Relaxed structures from a DFT study of Ge on Si's site near the interface of SiO2 on Si0.75Ge0.25(001) strained to Si

They can include metastable forms and reference structures, such as a clean host or a free molecule. Learned potentials proposed many of the starting structures, and made any amorphous part.

A periodic cell (Ge21H6O69Si112, charge -1, net moment 1 μB), relaxed in HSE06:
208
Lattice="10.8886 0 0 0 10.8886 0 0.5327 0.1803 30.2467" pbc="T T T"
O 2.84 8.188 0.176
O 8.338 2.711 0.273
Si 1.682 7.099 0.632
Si 1.321 1.253 0.74
Si 4.431 4.118 0.664
Si 3.962 9.302 0.667
Si 7.27 1.562 0.79
Si 7.487 7.375 0.812
Si 9.168 9.102 0.791
Si 9.459 3.768 0.869
Si 2.844 5.418 1.872
Si 2.856 0.021 2.005
Si 8.35 5.514 2.003
Si 0.118 8.199 1.998
Si 5.604 8.196 1.975
Si 5.7 2.763 2.075
Si 8.309 10.847 2.122
Si 0.073 2.59 2.186
Si 4.234 1.402 3.345
Si 1.53 4.058 3.323
Si 4.222 6.779 3.285
Si 7.021 4.144 3.418
Si 9.723 6.804 3.401
Si 1.495 9.543 3.371
Si 6.875 9.546 3.43
Si 9.629 1.28 3.538
Si 2.896 2.758 4.715
Si 2.892 8.167 4.669
Si 8.319 8.185 4.712
Si 8.329 2.756 4.788
Ge 0.161 5.394 4.767
Ge 5.55 5.441 4.758
Ge 5.523 10.903 4.803
Ge 0.138 10.815 4.854
Ge 1.556 6.826 6.14
Ge 1.539 1.398 6.16
Ge 6.949 1.409 6.186
Si 4.202 4.072 6.166
Si 9.676 4.051 6.19
Ge 6.966 6.843 6.156
Si 4.166 9.493 6.153
Si 9.62 9.469 6.199
Si 5.554 2.754 7.549
Si 2.884 5.433 7.544
Si 8.318 5.419 7.52
Si 11.01 8.144 7.526
Si 5.551 8.191 7.529
Si 2.857 10.863 7.532
Si 8.306 10.874 7.545
Si 0.133 2.721 7.559
Si 4.19 1.379 8.864
Si 9.642 1.368 8.908
Si 1.526 4.06 8.89
Si 6.963 4.075 8.89
Si 4.209 6.83 8.904
Si 9.655 6.789 8.875
Si 1.488 9.502 8.876
Si 6.928 9.527 8.89
Si 8.301 8.155 10.206
Si 2.888 2.731 10.259
Si 8.306 2.74 10.276
Ge 5.576 5.428 10.274
Ge 11.006 5.395 10.257
Si 2.854 8.195 10.26
Ge 10.995 10.845 10.278
Ge 5.528 10.903 10.258
Si 9.595 9.463 11.633
Ge 1.534 1.362 11.663
Ge 6.896 1.414 11.693
Si 4.22 4.059 11.679
Si 9.654 4.058 11.689
Ge 1.518 6.789 11.663
Ge 6.977 6.828 11.684
Si 4.16 9.563 11.668
Si 11.032 2.712 13.022
Si 2.915 5.42 13.046
Si 10.931 8.101 12.99
Si 5.546 8.232 12.975
Si 8.225 10.809 12.967
Si 5.531 2.778 13.143
Si 8.333 5.422 13.075
Si 2.857 10.894 13.116
Si 9.604 1.282 14.223
Si 4.261 6.883 14.349
Si 1.416 9.426 14.297
Si 1.551 4.049 14.373
Si 6.87 9.521 14.404
Si 4.178 1.416 14.534
Si 6.972 4.131 14.479
Si 9.636 6.799 14.473
Si 10.888 10.748 15.558
Si 8.369 2.642 15.665
Si 2.8 8.151 15.68
Ge 11.086 5.406 15.775
Ge 5.767 5.744 15.819
Si 8.255 8.214 15.779
Si 3.02 2.974 15.905
Ge 5.572 10.914 15.881
O 1.059 0.874 16.289
Si 10.068 3.616 16.938
Si 4.199 4.602 17.048
Si 7.294 1.165 17.124
Si 1.804 6.564 17.092
Si 3.95 9.608 17.074
Si 9.402 9.754 17.058
Si 0.809 2.015 17.405
O 2.314 2.626 17.404
Ge 6.923 7.187 17.488
O 3.018 5.599 17.623
O 8.361 10.905 17.622
H 3.018 10.529 17.778
O 5.012 3.979 18.317
H 9.629 3.99 18.295
O 6.804 2.026 18.426
O 1.085 7.2 18.409
O 9.984 8.96 18.375
Si 5.326 8.578 18.606
O 0.339 1.25 18.751
Si 6.308 3.416 19.084
Si 10.622 7.678 19.137
O 7.531 4.487 19.153
O 9.576 6.43 19.194
Si 7.994 6.041 19.37
O 5.908 9.877 19.453
O 4.751 7.56 19.771
Si 10.92 1.272 20.324
O 9.322 1.204 20.644
O 5.816 3.124 20.582
O 11.045 8.17 20.621
O 0.658 2.633 20.897
Si 5.62 10.44 20.945
O 4.625 0.817 21.022
O 7.729 6.353 20.959
O 0.686 10.812 20.95
O 3.243 3.001 21.277
Si 4.558 7.706 21.374
Si 4.704 2.371 21.465
O 1.574 5.001 21.626
Si 10.911 9.469 21.568
O 7.023 10.939 21.551
O 3.035 7.3 21.727
Si 8.588 0.287 21.771
Si 1.758 3.382 21.799
O 4.919 9.237 21.78
O 9.324 9.736 21.783
O 5.525 6.731 22.215
Si 7.017 6.151 22.402
Si 2.297 6.119 22.545
O 6.961 4.594 22.854
O 5.228 2.55 22.99
O 0.732 9.207 22.984
O 8.805 1.028 23.183
O 1.474 2.873 23.301
O 3.423 5.299 23.363
O 1.284 6.746 23.627
O 7.739 6.974 23.596
Si 6.181 3.556 23.829
H 1.916 3.278 24.052
Si 0.64 8.122 24.171
O 10.004 7.827 24.534
Ge 8.082 1.205 24.734
O 7.188 2.684 24.738
O 5.296 4.41 24.877
Si 3.872 5.148 24.894
Si 8.585 7.23 24.952
O 7.078 10.712 25.092
O 1.389 8.681 25.467
O 2.716 4.218 25.551
O 3.99 6.584 25.597
O 8.774 5.823 25.743
O 9.406 1.365 25.827
O 7.905 8.331 25.932
O 5.39 8.809 26.017
H 2.855 10.617 26.145
Si 6.837 9.525 26.178
O 0.77 2.705 26.446
Si 4.488 7.647 26.708
Si 2.128 9.46 26.676
Si 10.176 2.242 26.937
Si 2.046 3.586 26.88
O 9.346 3.613 27.217
Si 8.988 5.2 27.226
O 3.188 8.393 27.32
O 3.148 2.646 27.58
O 6.924 10.208 27.648
O 5.34 4.138 27.669
O 5.35 6.811 27.8
O 1.04 9.978 27.753
O 1.653 4.8 27.853
O 10.207 6.023 27.931
O 5.368 1.445 28.015
O 7.611 5.413 28.033
O 10.375 1.234 28.191
Si 4.589 2.832 28.28
Si 6.036 5.446 28.351
Si 6.167 0.236 28.755
Si 0.592 5.541 28.822
Si 11.034 10.779 28.839
O 1.389 6.739 29.549
O 9.931 9.765 29.456
H 7.735 7.317 29.624
O 5.136 10.184 29.569
O 7.239 0.945 29.72
O 4.418 3.152 29.854
O 10.913 4.466 29.868
H 2.388 2.377 30.003
O 5.809 5.353 29.954
O 1.032 0.312 30.111

A periodic cell (Ge41H12O138Si225), relaxed in HSE06:
416
Lattice="10.8886 10.8886 0 -10.8886 10.8886 0 0.5327 0.1803 30.2467" pbc="T T T"
O -8.064 8.186 0.174
O 2.827 8.189 0.183
O -2.556 2.704 0.281
O -2.559 13.592 0.271
Si 1.668 7.095 0.616
Si -6.942 9.308 0.641
Si -6.474 15.014 0.632
Si 1.668 17.98 0.611
Si 3.952 9.305 0.656
Si 1.304 12.134 0.726
Si -9.6 12.151 0.714
Si 4.423 14.998 0.654
Si -3.423 7.368 0.789
Si -1.733 9.101 0.766
Si -3.634 12.444 0.766
Si 7.26 12.445 0.782
Si -1.435 14.655 0.845
Si -3.421 18.254 0.788
Si -1.734 19.99 0.765
Si -1.44 3.773 0.86
Si 2.833 5.418 1.861
Si 2.834 16.303 1.86
Si -2.561 5.514 1.995
Si -5.297 8.196 1.956
Si 0.102 8.198 1.983
Si 5.596 8.191 1.963
Si -8.06 10.912 1.979
Si 2.842 10.909 1.998
Si -5.207 13.649 2.047
Si -2.555 16.398 1.986
Si 0.104 19.084 1.979
Si -2.589 10.846 2.105
Si 8.304 10.843 2.112
Si 5.688 13.641 2.07
Si 0.067 2.601 2.183
Si 0.07 13.485 2.174
Si 1.52 4.064 3.319
Si -6.676 6.776 3.269
Si 4.213 6.774 3.273
Si -6.673 12.289 3.321
Si 4.222 12.284 3.34
Si 1.519 14.949 3.316
Si -3.887 4.139 3.409
Si -1.181 6.802 3.387
Si -9.409 9.543 3.35
Si -4.026 9.546 3.412
Si 1.48 9.541 3.357
Si 6.866 9.543 3.418
Si -3.888 15.025 3.396
Si -1.18 17.688 3.383
Si -1.264 12.168 3.517
Si 9.626 12.168 3.524
Si -8.011 8.166 4.665
Si -2.585 8.183 4.717
Si 2.878 8.164 4.669
Si -8.005 13.641 4.716
Si 2.882 13.642 4.721
Ge -5.344 16.33 4.745
Ge 5.541 16.334 4.748
Si -2.581 19.068 4.718
Si -2.57 2.75 4.787
Ge 0.155 5.404 4.759
Ge 0.131 10.819 4.84
Ge -5.374 10.912 4.783
Ge 5.521 10.906 4.795
Si -2.572 13.639 4.78
Ge 0.155 16.291 4.756
Ge 0.134 21.706 4.841
Ge 1.542 6.823 6.137
Si -6.725 9.502 6.135
Si 4.164 9.498 6.141
Ge -3.939 17.721 6.149
Ge 1.542 17.712 6.134
Si -1.215 4.057 6.175
Ge -3.939 6.836 6.15
Si -1.271 9.476 6.189
Ge -9.364 12.278 6.154
Ge -3.954 12.293 6.176
Ge 1.522 12.278 6.156
Ge 6.938 12.292 6.183
Si -1.217 14.945 6.171
Si -6.688 14.964 6.153
Si 4.199 14.966 6.156
Si -1.268 20.363 6.189
Si -2.573 5.423 7.519
Si 2.881 5.438 7.544
Si -5.342 8.197 7.527
Si 0.119 8.15 7.529
Si 5.548 8.193 7.53
Si -8.034 10.867 7.531
Si -2.589 10.88 7.545
Si 2.854 10.867 7.533
Si 8.303 10.879 7.548
Si -5.335 13.645 7.548
Si 5.553 13.646 7.549
Si -2.573 16.311 7.519
Si 2.879 16.329 7.545
Si 0.12 19.038 7.53
Si 0.131 2.725 7.558
Si 0.128 13.614 7.558
Si 1.522 4.064 8.891
Si -1.235 6.791 8.876
Si 4.207 6.83 8.907
Si -3.966 9.531 8.891
Si 1.485 9.507 8.88
Si 6.924 9.53 8.891
Si -6.7 12.271 8.864
Si -1.251 12.26 8.911
Si 4.189 12.27 8.864
Si 9.641 12.26 8.912
Si -3.93 14.967 8.892
Si 1.52 14.954 8.89
Si 6.96 14.968 8.892
Si -1.235 17.679 8.875
Si 4.207 17.723 8.905
Si 1.486 20.397 8.879
Si -2.591 8.158 10.217
Si -2.59 19.046 10.218
Ge 0.123 5.406 10.264
Si 2.85 8.195 10.275
Ge -5.357 10.914 10.263
Ge 0.113 10.859 10.282
Ge 5.532 10.913 10.263
Si -8.002 13.622 10.269
Si -2.589 13.631 10.292
Si 2.886 13.623 10.267
Si 8.302 13.632 10.291
Ge -5.306 16.327 10.281
Ge 0.123 16.296 10.265
Ge 5.583 16.33 10.278
Si 2.851 19.087 10.275
Ge 0.115 21.747 10.284
Si -1.287 9.474 11.632
Si 9.602 9.474 11.632
Si -1.23 4.067 11.691
Ge -3.911 6.83 11.693
Ge 1.515 6.79 11.678
Si -6.723 9.572 11.669
Si 4.165 9.57 11.668
Ge -9.353 12.255 11.673
Ge -3.998 12.305 11.706
Ge 1.535 12.254 11.67
Ge 6.894 12.306 11.704
Si -6.663 14.956 11.68
Si -1.232 14.955 11.69
Si 4.225 14.958 11.676
Ge -3.911 17.718 11.693
Ge 1.514 17.682 11.676
Si 0.149 2.718 13.034
Si 0.048 8.112 13.005
Si -5.338 8.24 12.985
Si 5.549 8.237 12.986
Si -2.658 10.818 12.977
Si 8.232 10.819 12.978
Si 0.147 13.606 13.029
Si 0.047 19.001 13.006
Si -2.55 5.429 13.087
Si 2.919 5.423 13.063
Si -8.027 10.902 13.128
Si 2.861 10.9 13.124
Si -2.552 16.316 13.087
Si 2.92 16.315 13.058
Si -5.358 13.676 13.161
Si 5.534 13.679 13.155
Si -1.278 12.177 14.232
Si 9.611 12.179 14.236
Si 1.426 9.436 14.309
Si 1.424 20.327 14.311
Si 1.557 4.047 14.394
Si 4.263 6.887 14.36
Si -4.011 9.527 14.412
Si 6.876 9.527 14.41
Si 1.555 14.939 14.383
Si 4.263 17.779 14.357
Si -1.247 6.806 14.484
Si 4.179 12.311 14.542
Si -3.911 15.023 14.492
Si 6.977 15.027 14.491
Si -1.249 17.693 14.483
Si -6.714 12.31 14.554
Si 0.014 10.764 15.573
Si 10.897 10.76 15.579
Si 2.809 8.16 15.696
Si -2.51 13.536 15.679
Si 8.375 13.539 15.68
Si 2.807 19.049 15.695
Ge 0.207 5.414 15.788
Ge 5.769 5.747 15.833
Ge -5.112 5.762 15.831
Si -2.625 8.223 15.795
Si 8.255 8.217 15.792
Ge 0.205 16.3 15.784
Si 3.013 2.97 15.943
Ge -5.308 10.917 15.89
Ge 5.58 10.921 15.886
Si 3.022 13.868 15.919
O 1.061 0.893 16.306
O 1.074 11.796 16.275
Si -0.816 3.628 16.953
Si -0.812 14.513 16.953
Si 4.202 4.606 17.072
Si 1.81 6.575 17.105
Si -6.929 9.617 17.086
Si 3.961 9.621 17.083
Si -1.474 9.766 17.073
Si 9.406 9.758 17.07
Si -3.59 12.059 17.131
Si 7.297 12.058 17.132
Si 4.206 15.502 17.055
Si 1.809 17.461 17.1
Si 0.798 2.02 17.439
O 2.307 2.63 17.441
Si 0.819 12.913 17.42
O 2.324 13.528 17.42
Ge -3.954 7.198 17.504
Ge 6.927 7.186 17.498
O 3.021 5.607 17.632
O -2.519 10.915 17.625
O 8.366 10.912 17.623
O 3.022 16.496 17.626
H -7.864 10.548 17.772
H 3.025 10.55 17.771
H -1.259 4.013 18.304
O -5.872 14.88 18.338
H -1.258 14.893 18.304
O 5.02 14.872 18.314
O 1.092 7.218 18.415
O -0.896 8.971 18.385
O -4.085 12.924 18.422
O 6.806 12.918 18.428
O 1.087 18.099 18.409
O -0.902 19.852 18.381
Si -5.557 8.585 18.621
Si 5.333 8.582 18.613
O 0.343 12.127 18.747
O 0.293 1.251 18.768
O -3.347 4.489 19.134
Si -4.575 14.307 19.1
Si 6.315 14.31 19.086
Si -0.264 18.571 19.146
O -1.303 6.438 19.192
Si -0.259 7.689 19.151
O -3.351 15.377 19.158
O -1.308 17.322 19.195
Si -2.879 6.037 19.379
O 5.933 9.873 19.45
Si -2.887 16.929 19.381
O -4.984 9.887 19.46
O -6.124 7.556 19.773
O 4.747 7.565 19.767
Si 0.032 12.16 20.325
Si 0.029 1.276 20.356
O 0.16 8.176 20.634
O -1.566 12.089 20.638
O -5.057 14 20.594
O 5.825 14.029 20.583
O 0.16 19.061 20.625
O 9.333 12.114 20.741
O 0.68 2.639 20.888
Si 5.635 10.443 20.94
O 0.653 13.529 20.882
O -3.14 6.324 20.967
Si -5.266 10.438 20.961
O -10.194 10.811 20.96
O 0.692 10.816 20.957
O -6.265 11.701 21.044
O 4.643 11.711 20.985
O -3.16 17.248 20.962
O 3.241 13.883 21.232
O 3.258 3.012 21.274
Si -6.313 7.692 21.381
Si 4.554 7.715 21.372
Si 4.701 13.261 21.443
Si -6.179 13.258 21.477
O 1.581 5.011 21.617
Si 0.028 9.477 21.583
O -3.861 10.938 21.556
O 7.034 10.929 21.556
O 1.585 15.88 21.646
Si 0.037 20.355 21.583
O 3.03 7.314 21.723
O 3.056 18.167 21.731
Si 1.773 3.394 21.795
O -5.954 9.223 21.789
O 4.92 9.246 21.771
O -1.558 9.744 21.797
O 9.344 9.734 21.819
Si -2.298 11.182 21.774
Si 8.59 11.163 21.834
Si 1.766 14.259 21.787
O -5.344 6.71 22.21
O 5.522 6.739 22.209
Si -3.858 6.122 22.41
Si -3.876 17.048 22.405
Si 2.298 6.128 22.54
Si 2.331 16.985 22.561
O -3.911 4.567 22.872
O -3.93 15.493 22.86
O 0.735 9.214 23
O -5.659 13.444 23.002
O 5.202 13.435 22.972
O 0.764 20.075 22.986
O -2.087 11.936 23.18
O 1.485 2.883 23.295
O 8.736 11.832 23.288
O 1.503 13.72 23.281
O 3.428 5.31 23.355
O 3.466 16.157 23.36
O 1.287 6.749 23.626
O -3.138 6.96 23.594
O -3.159 17.88 23.595
O 1.341 17.62 23.658
Si 6.194 14.394 23.82
Si -4.708 14.455 23.838
H 1.922 3.296 24.044
H 1.947 14.121 24.034
Si 0.644 8.121 24.179
Si 0.664 18.99 24.172
O -0.879 7.822 24.546
O -0.861 18.669 24.508
Ge -2.818 12.098 24.728
Si 8.085 12.1 24.731
O 7.197 13.448 24.655
O -3.702 13.584 24.75
Si 3.873 5.168 24.887
O 5.325 15.236 24.894
O -5.596 15.311 24.882
Si 3.908 15.994 24.893
Si -2.296 18.129 24.94
Si -2.302 7.229 24.951
O -3.823 10.714 25.077
O 7.183 10.814 25.17
O 2.709 4.244 25.545
O 1.393 8.671 25.48
O 2.735 15.077 25.541
O 1.376 19.57 25.479
O 4.001 6.612 25.578
O 4.026 17.429 25.601
O -2.145 16.724 25.747
O -2.126 5.823 25.75
O -1.499 12.241 25.834
O 9.311 12.351 25.751
O -2.987 8.335 25.923
O 7.949 8.378 25.905
O -5.505 8.796 26.003
O 5.435 8.839 25.968
H 2.828 10.651 26.113
Si -4.062 9.524 26.158
Si 6.879 9.566 26.166
H -8.022 10.604 26.16
O 0.75 2.7 26.405
O 0.766 13.581 26.429
Si -6.393 7.628 26.699
Si 4.525 7.686 26.669
Si -8.753 9.444 26.681
Si 2.14 9.478 26.662
Si -0.743 2.247 26.879
Si 2.023 3.586 26.85
Si -0.716 13.126 26.925
Si 2.042 14.462 26.862
O -1.535 3.623 27.23
Si -1.909 5.204 27.229
O -1.539 14.502 27.207
Si -1.913 16.086 27.216
O -7.698 8.364 27.311
O 3.239 8.444 27.297
O -3.985 10.21 27.631
O -7.765 13.534 27.558
O 3.131 13.525 27.59
O 6.921 10.19 27.666
O -5.581 15.048 27.654
O 5.322 15.028 27.676
O 1.62 4.786 27.839
O -5.533 6.815 27.812
O 5.38 6.84 27.765
O 1.065 9.98 27.766
O 1.64 15.683 27.827
O 1.061 20.848 27.776
O -0.702 6.038 27.944
O -0.697 16.913 27.926
O -3.285 5.4 28.045
O -5.532 12.35 28.001
O 5.363 12.333 28.011
O -3.284 16.277 28.043
O 10.333 12.08 28.1
O -0.509 12.123 28.188
Si -6.324 13.732 28.253
Si 4.576 13.715 28.276
Si -4.865 16.349 28.326
Si 6.029 16.331 28.352
Si -4.74 11.132 28.727
Si 6.159 11.123 28.746
Si 0.579 5.541 28.808
Si 0.142 10.774 28.827
Si 11.007 10.775 28.803
Si 0.584 16.423 28.795
O -0.967 9.754 29.435
O 9.91 9.756 29.434
O 1.391 6.735 29.532
O 1.383 17.617 29.532
H -3.167 7.307 29.602
O -5.774 10.196 29.551
O 5.122 10.194 29.571
H -3.169 18.197 29.601
O -3.664 11.828 29.703
O 7.228 11.831 29.72
O -6.496 14.049 29.832
O 0.019 4.477 29.874
O 4.406 14.03 29.856
O 0.022 15.351 29.853
O -5.11 16.262 29.932
H 2.376 2.381 29.986
H 2.376 13.242 29.979
O 5.803 16.236 29.959
O -9.934 11.243 30.098
O 0.994 11.187 30.133
